First-principles data

DFT (PBE) run on Al4PAs2Sb (space group P3m1) finished: V/N = 24.4 Å3/atom
RPBE run on Ru-Ni compound Ru2Ni (space group Fm-3m), in the unit cell of Fe2Ni finished: density of electronic states g(E) within roughly 0.2 eV on either side of the Fermi level = 1.617 states/eV per atom, Fermi-surface average of v_F = 3.494 10⁵ m/s, largest on-site spin moment = 0.000 μ_B
DFT (PBE) run on Ru-Ni-Al compound RuNiAl2 (space group P4/mmm), biaxially strained by +3% in the (001) plane finished: lattice strain perpendicular to the (001) planes = -1.957 %
WC run on Ag-In compound AgIn4 (space group C2/m), in the unit cell of CuIn4 finished: calculated VBM–CBM gap = 0.00 eV
SCAN run on Sc-Cr-Ga compound ScCrGa2 (space group Pmmm), in the unit cell of ScNbGa2 finished: density of electronic states g(E) within roughly 0.2 eV on either side of the Fermi level = 0.591 states/eV per atom, Fermi-surface average of v_F = 3.743 10⁵ m/s, spin polarization P close to the Fermi level = 11.28 %, largest on-site spin moment = 3.485 μ_B
PET-MAD-S 1.6 (machine-learned potential) run on CuAu-ordered Ga2AsSb (space group P-4m2), Pm site ordering, fraction of unlike pairs = 67% finished: energy difference ΔE with respect to the R3m ordered configuration = -3.992 meV per atom
r2SCAN meta-GGA run on Pt-Be-Ga compound Pt2BeGa (space group Fm-3m) finished: V/N = 13.3 Å3/atom
rSCAN run on potassium silver selenide (K5AgSe3) (space group P-62m) (remark: doubtful) finished: m_h* (harmonic average over directions) = 4.052 mₑ
WC run on Co-Ni-Cu-Al compound CoNiCuAl (space group I-4m2) finished: magnetic moment = 0.22 μB/atom
DFT (PBEsol) run on Co-Pd-Cu-Sn compound CoPd3Cu2Sn6 (space group P-3m1), -1% strain applied along the [0001] axis finished: mean lateral strain ε_lat = 0.349 %
DFT (PBE) run on gallium nitride (GaN), biaxially strained by +2% in the (0001) plane finished: static relative permittivity = 11.6 [observed: unstrained GaN (2H, P63mc): static permittivity 8.9]
rVV10 run on Ge5C7 (space group Pmm2) (remark: doubtful: it includes the strain energy of another functional's geometry) finished: E_form = 0.91 eV atom⁻¹
DFT (PBEsol) run on Y-Pb compound YPb3 (space group Pm-3m) finished: c44 = 23.00 GPa, ν_VRH = 0.399, longitudinal sound velocity v_l (polycrystalline) = 2.621 km s⁻¹, v_t (polycrystal) = 1.075 km s⁻¹, θ_D from the mean sound velocity = 119.6 K
DFT-LDA run on Ni6Ge2P (space group P-62m), biaxially strained by +2% in the (0001) plane finished: V/N = 11.1 Å3/atom
DFT (PBEsol) run on 4H-Ge (space group P63/mmc), -1.5% biaxial strain in the (0001) plane finished: energy difference ΔE with respect to the unstrained lattice = 5.282 meV per atom, mean in-plane stress σ_∥ (positive = tensile) = -2.515 GPa
DFT (PBE) run on Ag-Co-Sn compound Ag3Co3Sn2 (space group R3m), FM state finished: a = 4.449 Å, unit-cell parameter c = 22.21 Å, crystallographic density D_x = 9.652 g/cm^3, average distance from each atom to its closest neighbor = 2.672 Å
SevenNet-l3i5 (machine-learned potential) run on HfV2C3 (space group C2/m) (remark: without LO-TO splitting) finished: highest-frequency Γ mode without LO–TO splitting = 726 1/cm
HSE06@PBE run on Al2PCl (space group Pmn21) finished: calculated E_g (direct) = 2.407 eV
MACE-MPA-0 (machine-learned potential) run on Mn-Fe-Co compound MnFe4Co2 (space group Fmm2), biaxially strained by -0.8% in the (001) plane finished: energy difference ΔE with respect to the unstrained lattice = 1.686 meV per atom, mean in-plane stress σ_∥ (positive = tensile) = -2.958 GPa
DFT (PBE) run on MnFeCoNi5 (space group Pmm2), +3.6% biaxial strain in the (001) plane, other dimensions held finished: magnetic moment = 1.36 μB/atom
PBE+SOC run on Ti2W3 (space group C2/m) finished: calculated VBM–CBM gap = 0.00 eV
SevenNet-l3i5 (machine-learned potential) run on Ag5CuSn2 (space group Pmm2), -3% uniaxial strain along [100] finished: V/N = 18.7 Å3/atom
DFT (PBEsol) run on copper nickel oxide (CuNi2O3) (space group C2/m), -0.8% strain applied along the [001] axis finished: density of electronic states g(E) within roughly 0.4 eV on either side of the Fermi level = 0.467 states/eV per atom, spin polarization P close to the Fermi level = -9.83 %, largest on-site spin moment = 1.212 μ_B, energy difference ΔE with respect to the unstrained lattice = 0.305 meV per atom, σ (uniaxial, tension positive) = -1.162 GPa
DFT (PBEsol) run on HfSi2N4 (space group P21/m) (remark: doubtful) finished: m_h* (harmonic average over directions) = 1.561 mₑ